Computed values

rev-vdW-DF2 run on hexagonal TaCu₂ in P6/mmm, (112̄0) surface, 10.5-Å-thick slab finished: WF = 5.21 eV